crystal & symmetry & system & theory & remark & maximum traction under rigid separation [GPa] & critical opening δc at peak cohesive stress [Å] \\
\hline
tetragonal Bi2O2Se & I4/mmm & cleavage on the (001) plane, anti-ThCr2Si2-type structure, cut between atomic planes 1.81 Å apart, with Se outermost on one side and Bi on the other & r²SCAN & not checked against measurements & 15.0 & 0.91 \\